Heusler LiNi₂Ge, neutral Ge vacancy (V(Ge)), supercell of 32 atoms; HSE; N(E) within ~0.4 eV of EF: 0.455 states/eV per atom